DFT results

[PBEsol] h-YMnO3 (space group P63cm, hexagonal) (remark: the magnetic order is undecided): total magnetic moment per atom = 0.0 Bohr magnetons per atom; vs experiment: YMnO3 (hexagonal, P63cm): saturation moment per atom = 0.04 μB (in a saturating field, average per Mn over oxygen-deficient strained film on Al2O3 with coexisting ferromagnetic and antiferromagnetic regions, SQUID magnetometry)
[r2SCAN+rVV10] trigonal Zn5Te4Se (space group P3m1, trigonal): total magnetic moment per atom = 0.0 Bohr magnetons per atom